Calculated properties

compound & case & theory & remark & (0/−) CTL below the CBM [eV] & (0/−) CTL above the VBM [eV] \\
\hline
nitrogen substituting for oxygen in amorphous InGaZnO$_4$ generated with a cooling rate of 3 K/ps & at an O site originally bonded to Ga at 1.85 Å, Zn at 1.97 Å, Zn at 2.14 Å, In at 2.21 Å & HSE06 (relaxed in HSE06) & a learned potential made the glass; not checked against measurements, and a related check on crystals missed; one site in one model & 1.01 & 1.58 \\